Simulation summary

gas-phase reaction LaCl2(OSiMe3) → LaCl2 + OSiMe3 | r2SCAN-D4//PBE0-D3(BJ) (remark: not checked against measurements) | enthalpy of bond dissociation at 298 K: 539.3 kJ/mol
bare Mo(110), inhibitor layer of benzenethiol (bound by PhSH → C6H5* + S* + ½ H2), 1.54 nm² cell | RPBE//r2SCAN+rVV10 (remark: r2SCAN+rVV10 missed its lab check on layers' densities and losses; the first product reacted further; this form may be reached only by further steps) | maximum coverage before sites run out or added molecules gain over 2.0 eV less than the first: 2.0 molecules per nm²
diamond cubic Si, Be_Si center, most favourable atomic arrangement for each defect charge | HSE06 (remark: the spin is unsure) | hydrostatic strain-induced shift in formation energy for charge state q = 0 at ΔV/V = -1.5%: -58 meV | hydrostatic strain-induced shift in formation energy for charge state q = 0 at ΔV/V = +1.5%: 50 meV | change in defect formation energy at -2% biaxial strain in the (001) plane, most favorable orientation, charge state 0: -267 meV | E_form(ε = +1%) − E_form(ε = 0), uniaxial σ ∥ [110], q = 0, lowest-energy orientation: -26 meV
amorphous In-Ga-Zn oxide (In:Ga:Zn = 1:1:4), 84 O atoms, defect-free, quenched sample 1 | r2SCAN (remark: not checked against measurements; a learned potential made the glass) | SD over atoms of the O 1s chemical shift (initial state): 0.31 eV | initial-state min(E_B) − ⟨E_B⟩ for O 1s: -0.95 eV | maximum ΔE_B(O 1s) (initial-state, relative to the atoms' mean): 0.80 eV
surface decomposition of SiHF3* to SiHF2* + F* on the Si termination of TiSi2(111) in the C54 phase | r2SCAN+rVV10//rev-vdW-DF2 (remark: the same calculation in rev-vdW-DF2 missed its lab check; a lower path, on which other bonds change too, may exist) | apparent activation barrier, referenced to the gas-phase reactant: 1.03 eV
amorphous SiO2 with 4.1 OH groups/nm², C atom (in C3H9HfNO; bonded to 3 H and C) of the adsorbed product of the step (O)2Hf(NEtMe)2* + H2O → (O)2Hf(NEtMe)(OH)* + HNEtMe (earlier: Hf(NEtMe)4 binds at O-H and loses NEtMe as HNEtMe, then the grafted group loses NEtMe as HNEtMe to another O-H), surface concentration Γ = 0.69 nm⁻² | HSE06 ΔSCF on r2SCAN+rVV10 geometries (remark: not checked against measurements; one small patch, and a learned potential made the glass; the surface is metastable, as it has a lower form; the product may have lower forms) | C 1s core-level shift vs. C bound to 3 H and another C in gas-phase TEMAH: -0.13 eV
rutile TiO2 supercell (12 formula units) containing 1 oxygen vacancy and 1 Be substituting for Ti, minimum-energy configuration among those examined, no residual stress, sp. gr. P1, rutile parent-cell axes (a ≤ b) | LDA (remark: not checked against measurements; undoped rutile TiO2 comes out much too soft; includes local shifts around the defects) | average a-axis polar displacement of titanium atoms: 0.003 Å | mean polar displacement Δ_Ti along b: 0.000 Å | mean Ti polar displacement along the c axis: 0.052 Å
Hf(OEt)4 adsorbed on β-Si3N4(0001) with 6.0 NH2 and 6.0 NH per nm², 0.67 intact molecules per nm² | r2SCAN+rVV10 | E_def(surface): 0.36 eV | E_def(adsorbate): 0.59 eV | ΔE_int of the deformed adsorbate and slab: -2.37 eV | non-local van der Waals contribution to the adsorption energy: -0.65 eV